Compound, Symmetry, Functional, Energy release (−ΔE) on reactive uptake of N2 [eV per molecule], N2 mass uptake (step 1) [%]
calcium copper antimonide (CaCuSb), "P63/mmc, #194", r²SCAN, 0.00, 0.0
Mg3GePo4, "Pm-3m, #221", r²SCAN, 1.38, 2.9
SrZnSn intermetallic, "P63/mmc, #194", r²SCAN, 0.24, 5.2
Sr3Cd2Pb2 intermetallic, "Immm, #71", r²SCAN, 2.34, 0.6
Mn2NiAs2, P-4m2, r²SCAN, 1.01, 8.8
manganese nickel arsenide (MnNiAs), "P-62m, #189", r²SCAN, 1.16, 3.0
yttrium platinum germanide (YPtGe), "I41md, #109", r²SCAN, 2.50, 2.0